First-principles data

At the PBE0-1/3 level, AlGaSSe<sub>2</sub> (No. 9) (-4.5% biaxial strain in the (001) plane, other dimensions held) shows a computed band gap of 4.42 eV.